{"compound": "monoclinic ordered Ta2.5Nb1.5N3", "space_group": "C2/m", "method": "PET-OMat-S (machine-learned potential)", "isotropic aggregate VS [km s⁻¹]": 3.397, "Debye temperature (elastic) [K]": 491.6}
{"compound": "hexagonal Hf2TlC", "space_group": "P6_3/mmc", "method": "HSE06", "DOS near EF (about ±0.4 eV) [states/eV per atom]": 0.213}